{"compound": "clean (111) surface of Cu2O", "system": "C atom (bonded to 3 H and C) of intact adsorbed EtOH, coverage 0.81 per nm²", "method": "HSE06 ΔSCF on r²SCAN+rVV10 geometries", "remark": "not checked against measurements; another termination may be more stable; the surface is metastable, as it has a lower form; includes a rearrangement of the slab", "C 1s binding energy shift referenced to gas-phase ethanol (C bonded to 3 H and C) [eV]": -0.32}
{"compound": "SiO2/4H-SiC structure with polar interfaces", "system": "C atom (bonded to 3 Si at 1.84 to 1.90 Å and 1 Sb at 2.14 Å; bonded to the added Sb; 1.4 Å into the 4H-SiC from the interface at the Si face (0001) of 4H-SiC) at a Si dangling bond (backed by three C) with Sb in place of the Si (charge 0; 0.3 Å into the 4H-SiC from the interface at the Si face (0001) of 4H-SiC) in a stack", "method": "PBEsol ΔSCF on HSE06 geometries", "remark": "atoms' shifts narrowly missed their lab check; one small model of the interface", "ΔE_B(C 1s) relative to the same atom in the defect-free system [eV]": -0.12, "C 1s initial-state shift referenced to the same atom without the defect [eV]": 0.07, "final-state (screening) contribution to the C 1s binding energy shift relative to the same atom in the defect-free structure [eV]": -0.19}
{"compound": "bare 4H-SiC(11-20)", "system": "C atom (in C2H5Zn; bonded to 2 H, C and Zn, and to Si of the surface) of reacted ZnEt2 (split into C2H5Zn (on C and Si) and C2H5 (on Si)), coverage 0.93 per nm²", "method": "r²SCAN ΔSCF on r²SCAN+rVV10 geometries", "remark": "not checked against measurements; other products may be lower", "C 1s CLS relative to C bonded to 2 H, C and Zn in gas-phase DEZ [eV]": 0.52, "initial-state part of the C 1s binding-energy shift relative to C bonded to 2 H, C and Zn in gaseous diethylzinc [eV]": 2.46, "final-state (screening) part of the C 1s shift (relative to C bonded to 2 H, C and Zn in gaseous ZnEt2) [eV]": -1.94}
{"compound": "amorphous SiO2 with 4.1 OH per nm²", "system": "C atom (in C2H7NSi; bonded to 3 H and N; one of 2 alike) of the adsorbed product of the step O-H* + O-SiH(NMe2)2* → (O)2SiH(NMe2)* + HNMe2 (earlier: SiH(NMe2)3 binds at O-H and loses NMe2 as HNMe2), coverage 0.69 per nm²", "method": "r²SCAN ΔSCF on r²SCAN+rVV10 geometries", "remark": "not checked against measurements; one small patch, and a learned potential made the glass; the surface is metastable, as it has a lower form; the product may have lower forms", "E_B(C 1s) − E_B(C 1s, C bonded to 3 H and N in gas-phase SiH(NMe2)3) [eV]": 0.30}
{"compound": "Si(100)(2×1) with 0.5 ML OH and 0.5 ML H paired on each dimer, with OH confined to one side of the row", "system": "C atom (in C4H12NSi; bonded to 2 H, N and C; one of 2 alike) of the adsorbed product of the step O-H* + SiH2(NEt2)2 → O-SiH2(NEt2)* + HNEt2, coverage 0.85 per nm²", "method": "HSE06 ΔSCF on r²SCAN+rVV10 geometries", "remark": "not checked against measurements; the surface is metastable, as it has a lower form; the product may have lower forms", "core-level C 1s binding-energy shift relative to C bonded to 2 H, N and C in gaseous SiH2(NEt2)2 [eV]": -0.56}
{"compound": "clean β-Ga2O3(010) surface", "system": "C atom (in C2H5; bonded to 3 H and C) of reacted AlEt3 (split into C4H10Al (on Ga and O) and C2H5 (on Ga)), coverage 0.73 per nm²", "method": "HSE06 ΔSCF on r²SCAN+rVV10 geometries", "remark": "not checked against measurements; the surface is metastable, as it has a lower form; other products may be lower", "C 1s chemical shift ΔE_b against C with 3 H and one C as neighbours in a free triethylaluminium (TEAl) molecule [eV]": 0.09}
{"compound": "hydroxylated w-ZnO(0001) with a bridging OH coverage of 5.6 nm⁻²", "system": "C atom (in C7H19N2Sn; bonded to H, 2 C and Sn) of the adsorbed product of the step O-H* + Sn(iPr)(NMe2)3 → O-Sn(iPr)(NMe2)2* + HNMe2, coverage 0.92 per nm²", "method": "PBEsol ΔSCF on r²SCAN+rVV10 geometries", "remark": "not checked against measurements; the slab has an unscreened polarization field; the product may have lower forms", "core-level C 1s binding-energy shift (relative to C bonded to H, 2 C and Sn in gaseous Sn(iPr)(NMe2)3) [eV]": -1.84}
{"compound": "OH-terminated m-ZrO2(-111) (4.5 bridging OH nm⁻²)", "system": "C atom (bonded to 2 H, C and Ru) of intact adsorbed RuCpEt(CO)2, coverage 0.75 per nm²", "method": "PBEsol ΔSCF on r²SCAN+rVV10 geometries", "remark": "not checked against measurements", "core-level C 1s binding-energy shift (relative to C bonded to 2 H, C and Ru in gaseous RuCpEt(CO)2) [eV]": -0.19}
{"compound": "unpassivated germanium (100) in the p(2×2) tilted-dimer structure", "system": "C atom (bonded to 3 H and Al, and to Ge of the surface) of intact adsorbed AlMe3, coverage 0.78 per nm²", "method": "HSE06 ΔSCF on r²SCAN+rVV10 geometries", "remark": "not checked against measurements; at best metastable, as a reacted form is lower", "chemical shift of the carbon 1s binding energy relative to carbon bound to 3 H and Al in vapour-phase trimethylaluminium [eV]": -0.17}
{"compound": "clean (10-10) surface of GaN", "system": "C atom (in CH3; bonded to 3 H, and to Ga of the surface) of reacted AlMe2Cl (split into CH3AlCl (on Ga and N) and CH3 (on Ga)), coverage 1.01 per nm²", "method": "HSE06 ΔSCF on r²SCAN+rVV10 geometries", "remark": "not checked against measurements; other products may be lower", "C 1s core-level shift (CLS) referenced to C coordinated by 3 H and Al in the free AlMe2Cl molecule [eV]": -1.92}
{"compound": "adsorbate-free W (110) facet", "system": "C atom (in C10H10Hf; bonded to H, 2 C and Hf, and to W of the surface) of reacted HfCp2Me2 (split into C10H10Hf (on W) and 2 × CH3 (on W)), coverage 0.88 per nm²", "method": "PBEsol ΔSCF on r²SCAN+rVV10 geometries", "remark": "not checked against measurements; other products may be lower", "core-level C 1s binding-energy shift (relative to C bonded to H, 2 C and Hf in gaseous HfCp2Me2, after adding the adsorbate-free surface's work function) [eV]": -0.61}
{"compound": "Ru(0001), with a quarter layer of O in hcp hollows (2×2)", "system": "C atom (bonded to H and 2 C; one of 5 alike) of intact adsorbed (benzene)(1,3-cyclohexadiene)ruthenium, coverage 0.99 per nm²", "method": "PBEsol ΔSCF on r²SCAN+rVV10 geometries", "remark": "not checked against measurements; partly dissociated, with a bond stretched by over 18%; at best metastable, as a reacted form is lower", "core-level C 1s binding-energy shift (relative to C bonded to H, 2 C and Ru in gaseous Ru(C6H6)(chd), a mean over 6 such atoms, after adding the adsorbate-free surface's work function) [eV]": -1.05}
{"compound": "adsorbate-free Co (0001) facet", "system": "C atom (in C6H6N; bonded to H and 2 C, and to Co of the surface; one of 2 alike) of the adsorbed product of the step aniline → NHPh* + H* (aniline dissociates at a bond to H), coverage 1.19 per nm²", "method": "PBEsol ΔSCF on r²SCAN+rVV10 geometries", "remark": "not checked against measurements; the product may have lower forms", "core-level C 1s binding-energy shift (relative to C bonded to H and 2 C in gaseous aniline, C-C 1.39 to 1.40 Å, after adding the adsorbate-free surface's work function) [eV]": -0.45}
{"compound": "adsorbate-free Cu (111) facet", "system": "C atom (bonded to 2 H, C and Ru) of intact adsorbed RuCpEt(CO)2, coverage 1.14 per nm²", "method": "RPBE ΔSCF on r²SCAN+rVV10 geometries", "remark": "not checked against measurements", "core-level C 1s binding-energy shift (relative to C bonded to 2 H, C and Ru in gaseous RuCpEt(CO)2, after adding the adsorbate-free surface's work function) [eV]": -0.66}
{"compound": "amorphous InGaZnO4 with 6.9 OH per nm²", "system": "C atom (bonded to H and 2 C, and to Zn of the surface) of intact adsorbed Pt(MeCp)Me3, coverage 0.86 per nm²", "method": "PBEsol ΔSCF on r²SCAN+rVV10 geometries", "remark": "not checked against measurements; one small patch, and a learned potential made the glass; the surface is metastable, as it has a lower form; partly dissociated, with a bond stretched by over 18%; a bond of the surface opens", "core-level C 1s binding-energy shift (relative to C bonded to H, 2 C and Pt in gaseous Pt(MeCp)Me3, 1.41, 1.43 and 2.33 Å from its heavy neighbours) [eV]": -1.46}
{"compound": "adsorbate-free Mo (110) facet", "system": "C atom (in C8H20N2Si; bonded to H, N and C, and to 3 Mo of the surface) of reacted SiH2(NEt2)2 (split into C8H21N2Si (on Mo) and H (on Mo)), coverage 0.65 per nm²", "method": "RPBE ΔSCF on r²SCAN+rVV10 geometries", "remark": "not checked against measurements; other products may be lower", "core-level C 1s binding-energy shift (relative to C bonded to 2 H, N and C in gaseous SiH2(NEt2)2, after adding the adsorbate-free surface's work function) [eV]": -1.39}